DFT results

Crystal  Space group  Case  Method  Result
Zn8Au10TiHf  #139  -  MACE-MPA-0 (machine-learned potential)  bulk modulus B 118 GPa
Sn2Pd13(0 0 1) surface  #2  slab thickness = 15.4 Å  HSEsol  calculated Eg 0.0 eV
VBiPbO5  #2  neutral vanadium vacancy defect, 32-atom supercell  HSE06  average outward displacement of the defect's nearest neighbors 0.533 Å; maximum host-atom displacement 1.129 Å
Pd5V4(0 0 1) surface  #139  slab thickness = 7.4 Å  HISS  E_vac − EF 4.3 eV